| formula | system | method | remark | result |
|---|---|---|---|---|
| CoAl(001)/PbTiO3(001)/CoAl(001) capacitor (P4mm film, Co-terminated electrodes) under short-circuit boundary conditions | 16 cation planes thick, ending in TiO2 below and PbO above, CsCl-type CoAl strained to fit the film, abrupt single-domain model, polarized away from the top interface, planes counted from the interface that the polarization points away from | r2SCAN+rVV10 | not checked against measurements | mean cation Bader charge in cation plane 13 1.43 e; mean cation Bader charge in cation plane 14 2.29 e; mean cation Bader charge in cation plane 15 1.43 e; mean cation Bader charge in cation plane 16 1.97 e |
| tetragonal (P4mm) PbZr0.5Ti0.5O3(001) sandwiched between short-circuited Ir(001) electrodes | 17 cation planes thick, ending in (Zr,Ti)O2, ordered alloy, fcc Ir strained to fit the film, abrupt single-domain model, planes counted from the interface that the polarization points away from | r2SCAN+rVV10 | not checked against measurements | mean cation Bader charge in cation plane 13 2.46 e; mean cation Bader charge in cation plane 14 1.40 e; mean cation Bader charge in cation plane 15 2.46 e; mean cation Bader charge in cation plane 16 1.39 e; mean cation Bader charge in cation plane 17 2.17 e |
| a shorted capacitor of tetragonal (P4mm) PbZr0.5Ti0.5O3 (001) between Ni-ended NiAl(001) electrodes | 17 cation planes thick, ending in PbO, ordered alloy, CsCl-type NiAl strained to fit the film, abrupt single-domain model, planes counted from the interface that the polarization points away from | r2SCAN+rVV10 | not checked against measurements | mean cation Bader charge in cation plane 13 1.40 e; mean cation Bader charge in cation plane 14 2.46 e; mean cation Bader charge in cation plane 15 1.40 e; mean cation Bader charge in cation plane 16 2.45 e; mean cation Bader charge in cation plane 17 0.93 e |
| tetragonal (P4mm) BaTiO3(001) sandwiched between short-circuited Pt(001) electrodes | 17 cation planes thick, ending in BaO, fcc Pt strained to fit the film, abrupt single-domain model, with Sr in place of all the outermost cations at its top interface, polarized away from the top interface, planes counted from the interface that the polarization points away from | r2SCAN+rVV10 | not checked against measurements | mean cation Bader charge in cation plane 13 1.56 e; mean cation Bader charge in cation plane 14 2.28 e; mean cation Bader charge in cation plane 15 1.57 e; mean cation Bader charge in cation plane 16 2.27 e; mean cation Bader charge in cation plane 17 1.54 e |
| a shorted capacitor of tetragonal (P4mm) KNbO3 (001) between Ag(001) electrodes | 17 cation planes thick, ending in NbO2, fcc Ag strained to fit the film, started as one domain, polarity named as it started, planes counted from the interface that the polarization points away from | r2SCAN+rVV10 | not checked against measurements; the film split into two opposed domains, so its polarization and field are only means | mean cation Bader charge in cation plane 13 2.80 e; mean cation Bader charge in cation plane 14 0.83 e; mean cation Bader charge in cation plane 15 2.79 e; mean cation Bader charge in cation plane 16 0.83 e; mean cation Bader charge in cation plane 17 2.68 e |
| Au(001)/BaTiO3(001)/SrRuO3(001) capacitor, listed top to bottom, with SrO-ended SrRuO3 and tetragonal P4mm BaTiO3, in short circuit | 17 cation planes thick, ending in TiO2, cubic perovskite SrRuO3 and fcc Au strained to fit the film, abrupt single-domain model, polarized away from the top interface, planes counted from the interface that the polarization points away from | r2SCAN+rVV10 | not checked against measurements | mean cation Bader charge in cation plane 13 2.30 e; mean cation Bader charge in cation plane 14 1.56 e; mean cation Bader charge in cation plane 15 2.30 e; mean cation Bader charge in cation plane 16 1.56 e; mean cation Bader charge in cation plane 17 2.29 e |